Simulation summary

Q: What does r²SCAN give for γ′-Ni3Ti (remark: doubtful: the average over energy may be far from the value at the Fermi level itself, and can even change the other way)?
A: The density of states within about 0.4 eV of the Fermi level is 0.721 states/eV per atom.

Task: estimate the HSE06 result for O4SrW(110) (space group Cmc21, #36) (film 11.2 angstroms in thickness) (remark: doubtful: the cells may differ in a second way, such as a distortion that only some of them made, so their differences needn't come from the stated change).
Answer: ionization energy 7.09 eV

Task: estimate the WC result for Ga6RhSr2(10-10) (space group P-3m1, #164) (film 20.8 angstroms in thickness) (remark: doubtful: it includes the strain energy of another functional's geometry).
Answer: surface energy 0.70 J/m2

Q: What does PBEsol+SOC give for BaPt2Y(110) (space group P4/mmm, #123) (film 7.5 angstroms in thickness)?
A: The work function is 2.71 eV.

Q: What does PBEsol give for orthorhombic PtSi(110) (film 4.5 angstroms in thickness)?
A: The surface energy is 1.66 J/m2.

Task: estimate the LDA result for substitutional phosphorus on the tellurium site (site 2 of 3) in Sc3SiTe2 (space group C2/m, #12) (1-in-12 replacement) (remark: doubtful: it includes the strain energy of another functional's geometry).
Answer: substitution energy -0.11 eV

Q: What does PET-OMat-S (machine-learned potential) give for AgS6V3 (space group R-3, #148)?
A: The shear modulus (Hill average) is 18.26 GPa, the Young's modulus (Hill average) is 48.26 GPa, the elastic constant C11 is 113.5 GPa, the elastic constant C12 is 9.34 GPa, the elastic constant C13 is 31.30 GPa and the elastic constant C33 is 51.29 GPa.

Task: estimate the BEEF-vdW result for substitutional indium on the tantalum site (next to 6 S) in S3SeTaW (space group P1, #1) (1-in-4 replacement) (remark: doubtful: the cells may differ in a second way, such as a distortion that only some of them made, so their differences needn't come from the stated change).
Answer: density of states within about 0.4 eV of the Fermi level 0.439 states/eV per atom

Task: estimate the PBEsol result for Ba4Se3Te (space group Pmmm, #47).
Answer: bulk modulus 38 GPa

Task: estimate the PBEsol result for the (100) surface of Co4Zn (space group I4/m) (8.3 Å film).
Answer: work function 4.56 eV

Q: What does HSE06 give for In substituting for Ga in CuGa4Al (space group I4/mcm) (12.5% In)?
A: The density of states within about 0.4 eV of the Fermi level is 0.234 states/eV per atom.

Task: estimate the EAM (force field) result for TaTiW2 (space group Imm2, #44).
Answer: bulk modulus 207 GPa